* Sc2C (space group P-3m1), Si substituting for C, 1 in 9: r2SCAN meta-GGA substitution energy 1.95 eV